formula  case  theory  remark  filled Kohn-Sham defect level relative to the conduction band minimum (charge -1) [eV]
H_O in a-InGaZnO4 (cooling rate 3 K/ps)  mean over 3 sites with 1 In + 1 Ga + 1 Zn around the site  HSE06  a learned potential made the glass; not checked against measurements; leaves out levels buried in the valence band; some of its traps are shallow in r2SCAN, and may ionise in a larger cell  -1.15